Computed values

| formula | symmetry | case | theory | remark | result |
|---|---|---|---|---|---|
| rhombohedral CaAsO3 | R-3 | - | hybrid DFT (HSE06) | doubtful: it includes the strain energy of another functional's geometry | formation enthalpy -1.92 eV per atom |
| Cd2Sn4Se5Te | P3m1 | - | PET-OMAD-S (machine-learned potential) | - | elastic stiffness constant C44 26.01 GPa; Poisson's ratio (Hill) 0.333; isotropic aggregate VP 3.521 km s⁻¹; transverse elastic wave velocity in the polycrystal 1.761 km s⁻¹; ΘD (elastic) 199.3 K |
| rhombohedral CrCsTe2 | R3m | (0001)-plane biaxial strain: +0.5% | DFT (PBEsol) | - | effective mass of electrons 0.33 mₑ |
| cubic TaFeSr2O6 | Fm-3m | - | AM05 | - | density of states within about 0.2 eV of the Fermi energy 0.198 states/eV per atom; DOS spin polarization near EF 9.44 %; largest single-site spin moment (m_max) 3.921 Bohr magnetons |
| monoclinic C4H6Te4 | P21/c | - | r²SCAN+SOC | - | calculated band gap 0.00 eV |
| cubic IrCuCs2I6 | Fm-3m | - | HSE03 | - | calculated band gap 0.56 eV |
| triclinic Hf3Sc2YC5N | P1 | - | DFT (r2SCAN) | - | lattice constant a 5.741 angstrom; unit-cell edge length b 5.743 angstrom; unit-cell edge length c 5.780 angstrom; density ρ 8.408 g/cm3; average distance from each atom to its closest neighbor 2.291 angstrom |
| tetragonal SnPt6Co | P4/mmm | (001)-plane biaxial strain: -1% | N12 | - | net magnetization 0.41 μ_B/atom |
| MgCd2HgTe4 | P3m1 | P3m1 order with 20% unlike pairs | DFT (r2SCAN) | doubtful: two programs disagree under PBEsol | calculated band gap 0.78 eV |
| tetragonal ordered Mg0.5Cd0.5S | P-4m2 | - | DFT (r2SCAN) | - | harmonic mean of the directional hole effective masses 0.608 mₑ; Voigt–Reuss–Hill shear modulus 18.93 GPa; E_VRH 51.46 GPa; elastic stiffness constant C11 92.89 GPa; elastic stiffness constant C12 36.56 GPa |
| orthorhombic Cu2GeSe3 | - | +2.25% [010] uniaxial strain, lateral dimensions fixed | DFT (PBEsol) | - | density of states within about 0.2 eV of the Fermi energy 0.153 states/eV per atom; elastic strain energy 3.730 meV atom⁻¹; uniaxial stress (tension positive) 2.545 GPa |
| Cr3Rh4 | I4/mmm | +1.5% biaxial strain in the (001) plane | DFT (PBEsol) | doubtful | elastic strain energy 7.368 meV atom⁻¹ |